We ran r²SCAN+rVV10 on a film of R3̄m AgInO₂ (011̄2) on Fm3̄m NaF (100) and found that its separation work is 0.775 J m⁻², its shortest interatomic distance across the interface is 2.18 Å and its interface dipole Δ is 2.04 eV.
We ran r²SCAN+rVV10 on P-6m2 MoP(0001) on R-3m Ba3P2O8(0001) and found that its shortest interatomic distance across the interface is 2.47 Å and its interface dipole Δ is 3.82 eV.
When Pmmn Ag3Sn(100) on I4/mcm CuAl2(101) is calculated with r²SCAN+rVV10, the separation work is 1.81 J m⁻², the shortest interatomic distance across the interface is 2.54 Å and the work function of Ag₃Sn minus that of CuAl₂ is -0.0874 eV.
When F-43m AlAs(110) on R-3m B(11-20) is calculated with r²SCAN+rVV10, the separation work is 1.55 J m⁻², the shortest interatomic distance across the interface is 2.02 Å and the interface dipole Δ is 0.512 eV.
We ran r²SCAN+rVV10 on a film of Pnma BaCu₂S₂ (100) on Cmcm Ta₃N₅ (001) and found that its separation work is 1.97 J m⁻², its shortest interatomic distance across the interface is 1.91 Å and its interface dipole Δ is 0.680 eV.
When an AlHf gate on HfO₂ is calculated with r²SCAN (remark: a learned potential made the glass; this method failed a lab check: effective work function on HfO₂), the effective metal work function is 3.56 eV.
When CoAl(110) on YF3(010) (β-YF3 structure) is calculated with r²SCAN+rVV10 (remark: this method failed a lab check: a work of adhesion's change between two substrates), the ideal work of separation (W_sep) is 0.320 J m⁻², the work of adhesion (capped at twice the metal surface energy) is 0.323 J m⁻² and the Young contact angle θY is 152 deg.
We ran r²SCAN+rVV10 on a film of P3̄m1 Ta₂C (101̄0) on Pnma LaLuO₃ (111) (remark: this method failed a lab check: work of separation) and found that its separation work is 2.30 J m⁻².
We ran r²SCAN with HSE06 band edges on Co3Nb on amorphous ZrO2 (remark: a learned potential made the glass; doubtful) and found that its p-type Schottky barrier is 3.68 eV.
We ran r²SCAN+rVV10 with HSE06 band edges on Fm-3m K2Se(110) on P-421m BaTe3(001), fit 2 and found that its valence-band offset (K₂Se minus BaTe₃) is -0.290 eV and its conduction-band offset (K₂Se minus BaTe₃) is 1.29 eV.
When I4/mmm ZrAl₃ (001) on top of P6₃mc InN (101̄0) is calculated with r²SCAN+rVV10 with HSE06 band edges (remark: this method failed a lab check: a barrier's change between two metals on one substrate), the n-type Schottky barrier is -0.711 eV and the p-type Schottky barrier is 1.40 eV.
We ran r²SCAN+rVV10 on a film of Fm3̄m Li₂Se (111) on Fd3̄m Si (111) and found that its shortest interatomic distance across the interface is 2.44 Å.
When the Pa3̄ SrN₂O₆ (110)/F4̄3m GaP (110) heterointerface, lattice match 2 is calculated with r²SCAN+rVV10 with HSE06 band edges, the valence-band offset (SrN₂O₆ minus GaP) is -4.23 eV and the conduction-band offset (SrN₂O₆ minus GaP) is -0.659 eV.
When a film of Fm3̄m YP (100) on P4/nmm TaMoN (001), lattice match 2 is calculated with r²SCAN+rVV10, the separation work is 1.19 J m⁻², the shortest interatomic distance across the interface is 2.68 Å and the work function of YP minus that of TaMoN is 1.37 eV.
We ran r²SCAN+rVV10 on a film of P6₃/mmc Ti₂AlC (0001) on Fd3̄m LaRh₂ (111) and found that its separation work is 3.18 J m⁻², its shortest interatomic distance across the interface is 2.61 Å and its work function of Ti₂AlC minus that of LaRh₂ is 1.73 eV.
When F-43m SiGe(110) on F-43m CuCl(110) is calculated with r²SCAN+rVV10 with HSE06 band edges, the valence-band offset (SiGe minus CuCl) is 1.22 eV and the conduction-band offset (SiGe minus CuCl) is -0.139 eV.